the gas-phase dissociative electron attachment e⁻ + HfH(vinyl)3 → HfH(vinyl)2⁻ (rearranged) + C2H3; PBE0-D3(BJ)//ωB97X-D3(BJ) (remark: not checked against measurements); thermochemical threshold at 0 K: 3.01 eV
gas-phase reaction WF → W + F; a collision-limit estimate on ωB97M-V//PBE0-D3(BJ) (remark: not checked against measurements; a ground state's spin is unsure); log10 of the upper-bound first-order rate constant (s⁻¹) in the high-pressure limit at 200 °C: -42.9; log10 of the upper-bound first-order rate constant (s⁻¹) in the high-pressure limit at 300 °C: -32.8; log10 of the upper-bound first-order rate constant (s⁻¹) in the high-pressure limit at 400 °C: -25.7
hexafluoroacetylacetone (enol) adsorbed on fluorinated wurtzite ZnO(10-10), with 11.9 F per nm², coverage 0.75 per nm², intact; r²SCAN+rVV10 (remark: not checked against measurements; the surface is metastable, as it has a lower form; at best metastable, as a reacted form is lower in r2SCAN+rVV10; a bond of the surface opens); adsorption energy (negative if bound): -1.01 eV
gas-phase reaction TaF4Br → TaF4 + Br; a collision-limit estimate on ωB97M(2)//PBE0-D3(BJ) (remark: not checked against measurements); log10 of the upper-bound first-order rate constant (s⁻¹) in the high-pressure limit at 200 °C: -21.5; log10 of the upper-bound first-order rate constant (s⁻¹) in the high-pressure limit at 300 °C: -14.8; log10 of the upper-bound first-order rate constant (s⁻¹) in the high-pressure limit at 400 °C: -10.1
amorphous InGaZnO4, In atom (bonded to 6 O; 2.76 Å from the defect) at an O vacancy (charge 0; the missing O was bonded to 3 In and 1 Ga; nearest metals In at 1.5 Å, In at 2.1 Å, Ga at 2.5 Å, In at 2.8 Å and Ga at 3.5 Å); r²SCAN (remark: such values missed their lab check, which had only other elements; a learned potential made the glass); ¹¹⁵In C_Q: 237 MHz; asymmetry parameter η of the electric field gradient tensor: 0.75
Pca2₁ ZrO2 with 3.12% Mg on cation sites, compensated by vacancies on 1.56% of O sites, zero stress, one Zr31MgO63 SQS supercell, best unconstrained minimum-energy path found for switching 32 f.u.; r²SCAN+rVV10; cell volume per cation at the saddle point: 33.83 Å3; calculated band gap (at the transition state): 4.39 eV
the aqueous oxidation of the Ge-Ge bond of GeH2(GeH3)-GeH3 (a cluster model of germanium) by H2SO5, 3 further explicit waters, etchant at 1 mol/L, its parts already together, one-step oxidation; ωB97M-V/SMD//B3LYP-D4 (remark: this method missed its lab check); ΔE_elec of the reactant complex vs. separated reactants: -23.6 kJ mol⁻¹; electronic energy of the post-reaction complex with respect to the separated reactants: -410.1 kJ mol⁻¹
gaseous Pd(PMe3), name: (trimethylphosphine)palladium; r²SCAN-D4//ωB97X-D3(BJ) (remark: not checked against measurements); IP_vert: 6.85 eV; adiabatic ionization energy: 6.67 eV
gaseous CHCl=CHCl, name: (Z)-1,2-dichloroethylene; ωB97M-V//ωB97X-D3(BJ) (remark: the ion is twisted about the double bond); adiabatic ionization energy: 9.37 eV
gas-phase reaction SiHClBr⁻ → SiHBr⁻ + Cl; ωB97M-V//ωB97X-D3(BJ) (remark: not checked against measurements); dissociation energy at 0 K: 4.58 eV
amorphous SiO2 terminated with free OH groups at 1.4 per nm², etch step (*O)SiF3 + HF(g) + H2O(g) → *OH + H2O(g) + SiF4(g) (HF breaking the last Si-O back bond, with H2O as the proton's relay; once the site has reacted with 2 HF), initial d(Si-F) = 1.56, 1.57, 1.58 Å and d(Si-O) = 1.59 Å at the reacting Si, 1.59 Å bond broken, cell area 1.45 nm²; r²SCAN+rVV10 (remark: one patch of a glass that a learned potential made; one site of one small amorphous model; the surface is metastable, as it has a lower form); length of the newly formed O–H bond in the product: 0.96 Å
the reaction cyclo[CH2CH2CH2CH2CH]* → cyclo[CH2CH2CH2CHCH]* + H* on Rh(111); RPBE//rev-vdW-DF2 (remark: the saddle is mainly another motion than the bond's breaking); activation energy (Ea) relative to the adsorbed reactant state: 0.28 eV